{"formula": "structurally rearranged OH-functionalized amorphous InGaZnO4 that has adsorbed 3.4 HCl molecules per square nanometer", "case": "1.16 nm^2 surface supercell", "xc": "r²SCAN+rVV10", "remark": "a rebuilt layer, which a real surface needn't reach; one patch of a glass that a learned potential made", "highest occupied energy level in the top half of the slab with respect to vacuum [eV]": -7.60, "lowest unoccupied state in the upper half of the slab, referenced to the vacuum level [eV]": -5.37}
{"formula": "initially adsorbate-free β-Ga2O3(010) surface in a rearranged configuration, at an adsorbed HF loading of 7.3/nm²", "case": "1.37 nm^2 surface supercell", "xc": "HSE06//r²SCAN+rVV10", "remark": "a rebuilt layer, which a real surface needn't reach", "highest occupied energy level in the top half of the slab with respect to vacuum [eV]": -9.60, "lowest unoccupied state in the upper half of the slab, referenced to the vacuum level [eV]": -3.99}
{"formula": "bare Ge(100)-p(2×2) buckled-dimer surface", "case": "1.28 nm^2 surface supercell", "xc": "HSE06//r²SCAN+rVV10", "highest occupied energy level in the top half of the slab with respect to vacuum [eV]": -5.07, "lowest unoccupied state in the upper half of the slab, referenced to the vacuum level [eV]": -4.41}
{"formula": "F-substituted GaN(0001) (8.6 NH2 replaced per nm², top Ga initially 75% NH2-capped and 25% NH3-capped)", "case": "1.05 nm^2 surface supercell", "xc": "HSE06//r²SCAN+rVV10", "remark": "the polar slab has an unscreened field", "highest occupied energy level in the top half of the slab with respect to vacuum [eV]": -7.94, "lowest unoccupied state in the upper half of the slab, referenced to the vacuum level [eV]": -3.67}
{"formula": "structurally rearranged OH-functionalized amorphous SiO2 that has adsorbed 0.7 HCl molecules per square nanometer", "case": "1.45 nm^2 surface supercell", "xc": "r²SCAN+rVV10", "remark": "one patch of a glass that a learned potential made", "highest occupied energy level in the top half of the slab with respect to vacuum [eV]": -8.32, "lowest unoccupied state in the upper half of the slab, referenced to the vacuum level [eV]": -1.89}
{"formula": "hydroxylated MgO(111), with 13.1 bridging OH per nm², after replacing 1.1 OH per nm² by Cl", "case": "0.92 nm² cell", "xc": "r²SCAN+rVV10", "highest occupied energy level in the top half of the slab with respect to vacuum [eV]": -4.76, "lowest unoccupied state in the upper half of the slab, referenced to the vacuum level [eV]": -0.69}
{"formula": "initially bare AlN(10-10), after replacing 3.2 N per nm² by 3 F each", "case": "0.93 nm² cell", "xc": "r²SCAN+rVV10", "highest occupied energy level in the top half of the slab with respect to vacuum [eV]": -9.84, "lowest unoccupied state in the upper half of the slab, referenced to the vacuum level [eV]": -4.46}
{"formula": "rearranged NH2- and NH-terminated amorphous Si3N4 surface in which 2.6 NH2 groups per nm² have been replaced by chlorine", "case": "1.16 nm^2 surface supercell", "xc": "HSE06//r²SCAN+rVV10", "remark": "one patch of a glass that a learned potential made", "highest occupied energy level in the top half of the slab with respect to vacuum [eV]": -6.61, "lowest unoccupied state in the upper half of the slab, referenced to the vacuum level [eV]": -1.30}
{"formula": "Si(110) with top-site H termination (one H per top Si atom) and 7.2 Br per nm² substituted for H", "case": "1.25 nm^2 surface supercell", "xc": "HSE06//r²SCAN+rVV10", "remark": "a rebuilt layer, which a real surface needn't reach; r2SCAN+rVV10 missed its lab check on level shifts", "highest occupied energy level in the top half of the slab with respect to vacuum [eV]": -5.96, "lowest unoccupied state in the upper half of the slab, referenced to the vacuum level [eV]": -4.44}
{"formula": "hydroxylated α-Al2O3(0001) (15.3 nm⁻² bridging OH) with 5.8 nm⁻² adsorbed HF", "case": "1.37 nm^2 surface supercell", "xc": "HSE06//r²SCAN+rVV10", "remark": "a rebuilt layer, which a real surface needn't reach", "highest occupied energy level in the top half of the slab with respect to vacuum [eV]": -7.99, "lowest unoccupied state in the upper half of the slab, referenced to the vacuum level [eV]": -0.97}
{"formula": "initially bare anatase TiO2(101), after replacing 1.7 O per nm² by S", "case": "1.16 nm² cell", "xc": "r²SCAN+rVV10", "highest occupied energy level in the top half of the slab with respect to vacuum [eV]": -6.85, "lowest unoccupied state in the upper half of the slab, referenced to the vacuum level [eV]": -5.31}
{"formula": "hydroxylated (0001) face of hexagonal-phase La2O3 in a rearranged configuration with OH, after exchanging 7.5 OH per square nanometer for bromine", "case": "1.20 nm^2 surface supercell", "xc": "r²SCAN+rVV10", "remark": "a rebuilt layer, which a real surface needn't reach", "highest occupied energy level in the top half of the slab with respect to vacuum [eV]": -6.61, "lowest unoccupied state in the upper half of the slab, referenced to the vacuum level [eV]": -2.33}
{"formula": "initially bare Si0.5Ge0.5(100), with buckled dimers (p(2×2)), after adsorbing 0.8 HF per nm²", "case": "1.23 nm^2 surface supercell", "xc": "HSE06//r²SCAN+rVV10", "remark": "one random arrangement of the alloy; r2SCAN+rVV10 missed its lab check on level shifts", "highest occupied energy level in the top half of the slab with respect to vacuum [eV]": -5.54, "lowest unoccupied state in the upper half of the slab, referenced to the vacuum level [eV]": -4.59}
{"formula": "initially bare amorphous HfO2 slab with 5.0 O/nm² removed and 2 Br added in place of each", "case": "1.20 nm^2 surface supercell", "xc": "HSE06//r²SCAN+rVV10", "remark": "a rebuilt layer, which a real surface needn't reach; one patch of a glass that a learned potential made", "highest occupied energy level in the top half of the slab with respect to vacuum [eV]": -7.84, "lowest unoccupied state in the upper half of the slab, referenced to the vacuum level [eV]": -3.81}
{"formula": "initially bare InP(110), after adsorbing 1.4 H per nm²", "case": "1.47 nm² cell", "xc": "r²SCAN+rVV10", "remark": "this method missed its lab check on level shifts", "highest occupied energy level in the top half of the slab with respect to vacuum [eV]": -5.06, "lowest unoccupied state in the upper half of the slab, referenced to the vacuum level [eV]": -3.70}
{"formula": "hydroxylated bixbyite In2O3 (111) slab, 3.4 bridging OH per nm², 0.6 OH per nm² replaced by Cl", "case": "1.78 nm^2 surface supercell", "xc": "r²SCAN+rVV10", "highest occupied energy level in the top half of the slab with respect to vacuum [eV]": -6.12, "lowest unoccupied state in the upper half of the slab, referenced to the vacuum level [eV]": -4.33}